Computed values

TaTe4 [P4/ncc], at 300 K / r2SCAN+rVV10 (remark: metallic, and in good metals electrons carry most of the heat; the lattice part leaves out scattering by electrons, so may be too high) / lattice thermal conductivity κ_L: 3.7 W/(m K) / k_L (no isotope scattering): 3.7 W/(m K) / phonon thermal conductivity for a grain size of 100 nm: 2.1 W/(m K) / phonon thermal diffusivity: 2.7 mm²/s / volumetric heat capacity at constant volume: 1.36 MJ/(m³ K) / anharmonic linewidth/frequency (heat-capacity-weighted, %): 0.92
spinel CrFeZnO₄ [Imma, orthorhombic], 600 K / r2SCAN+U / lattice thermal conductivity κ_L: 12 W/(m K) / k_L (no isotope scattering): 12 W/(m K) / phonon thermal conductivity for a grain size of 100 nm: 6.5 W/(m K) / phonon thermal diffusivity: 3.2 mm²/s / volumetric heat capacity at constant volume: 3.64 MJ/(m³ K) / anharmonic linewidth/frequency (heat-capacity-weighted, %): 2.5
MgRh2SnO6 [R3], at 600 K / DFT-r2SCAN / lattice thermal conductivity κ_L in the a direction: 10 W/(m K) / phonon thermal conductivity along b: 10 W/(m K) / lattice thermal conductivity along the c axis: 12 W/(m K)
Er3GaS6 [Cmc21], at 600 K / DFT-r2SCAN / lattice thermal conductivity κ_L: 1.7 W/(m K) / k_L (no isotope scattering): 1.7 W/(m K) / phonon thermal conductivity for a grain size of 100 nm: 1.2 W/(m K) / phonon thermal diffusivity: 0.92 mm²/s / volumetric heat capacity at constant volume: 1.82 MJ/(m³ K) / anharmonic linewidth/frequency (heat-capacity-weighted, %): 3.5
MoGa₂InO₆ [C2/c, monoclinic], 300 K / r2SCAN+U / lattice thermal conductivity κ_L in the a direction: 17 W/(m K) / phonon thermal conductivity along b: 20 W/(m K) / lattice thermal conductivity along the c axis: 25 W/(m K)
ZnLaSbS [R3̄m, rhombohedral], 300 K / r2SCAN+rVV10 / lattice thermal conductivity κ_L in the a direction: 3.1 W/(m K) / phonon thermal conductivity along b: 3.1 W/(m K) / lattice thermal conductivity along the c axis: 1.3 W/(m K)
BaSrO2 [R-3m], at 300 K / DFT-r2SCAN / lattice thermal conductivity κ_L in the a direction: 3.9 W/(m K) / phonon thermal conductivity along b: 3.9 W/(m K) / lattice thermal conductivity along the c axis: 4.0 W/(m K)
magnesium dititanate [Cmc2₁, orthorhombic], 300 K / DFT-r2SCAN / lattice thermal conductivity κ_L in the a direction: 7.1 W/(m K) / phonon thermal conductivity along b: 5.3 W/(m K) / lattice thermal conductivity along the c axis: 6.4 W/(m K)